Computed values

At the HSE06 level, a substitutional Cr impurity at the Si site in beta-Si3N4 (remark: less sure for a partly filled d or f shell; the host's gap may be too narrow; this method missed its lab check) shows a transition level above valence band (+1/0) of 0.51 eV, a transition level below conduction band (+1/0) of 5.25 eV, a transition level above valence band (0/-1) of 2.55 eV, a transition level below conduction band (0/-1) of 3.22 eV, a transition level above valence band (-1/-2) of 4.16 eV and a transition level below conduction band (-1/-2) of 1.61 eV.